BeCl2 (P-3m1), sheet, 4 layers by PBEsol+D3(BJ) → calculated electronic band gap 5.72 eV